DFT results

compound & system & method & remark & core-level Hf 4f7/2 binding energy (from the vacuum level of the adsorbate-free surface, calibrated to one measured line) [eV] \\
\hline
HfO$_2$($\bar{1}$11) (monoclinic, hydroxylated, 2.3 terminal OH + 2.3 bridging OH + 2.3 H$_2$O per nm²) & surface Hf atom (bonded to 6 O, and to O of the adsorbate; 2.0 Å below the adsorbate-free surface's top heavy atom) beside intact adsorbed acetylacetone (enol), 0.76 nm⁻² coverage & PBEsol ΔSCF on r²SCAN+rVV10 geometries & its lab check passed, but had no case like this; its calibration, in a metal, may not carry over; at best metastable, as a reacted form is lower; less sure for a transition metal in a compound & 20.76 \\